Simulation summary

rev-vdW-DF2 with spin-orbit coupling run on bilayer PtSe2 (antiparallel, midway between AbC AcB and AbC BaC), site letters run upward, cations lowercase and anions uppercase, doped between two symmetric gate electrodes, Fermi statistics at 300 K, nuclei fixed (remark: not checked against measurements) finished: electronic free energy relative to AbC AcB stacking with 3×10¹³ electrons per cm² = 28.52 meV per unit cell